{"compound": "FeMgB4", "space_group": "Cmmm, no. 65", "method": "r2SCAN", "states at the Fermi level per eV per atom of its element (Fe 3d)": 0.069, "states at the Fermi level per eV per atom of its element (B 2p)": 0.009}
{"compound": "Rh6CoMn", "space_group": "P4/mmm, no. 123", "method": "r2SCAN", "states at the Fermi level per eV per atom of its element (Mn 3d)": 0.44, "states at the Fermi level per eV per atom of its element (Co 3d)": 1.36, "states at the Fermi level per eV per atom of its element (Rh 4d)": 1.00}